Computed values

| Compound | Space group | Method | Result | expt. |
|---|---|---|---|---|
| Pb1 Th1 | P-6m2, no. 187 | r²SCAN | crystallographic density Dx 10.22 g/cm^3; cohesive energy per atom 4.59 eV per atom; DOS at the Fermi level 0.288 per eV per atom | Pb1 Th1 (tetragonal, related to α-ThSi2, I41/amd): density 12.51 g/cm³ (X-ray density, X-ray powder diffraction) |
| Li2 Mn1 O2 | I4/mmm, no. 139 | r²SCAN | crystallographic density Dx 3.91 g/cm^3; energy relative to competing phases 350 meV/atom; cohesive energy per atom 4.03 eV per atom | - |
| CsMnVO4 | P63 | r2SCAN+U | crystallographic density Dx 3.73 g/cm^3; energy relative to competing phases -39 meV/atom | - |
| CsMn2As2 | I4/mmm | r²SCAN | crystallographic density Dx 4.91 g/cm^3; energy relative to competing phases -22 meV/atom; cohesive energy per atom 3.20 eV per atom; DOS at the Fermi level 0.65 per eV per atom | - |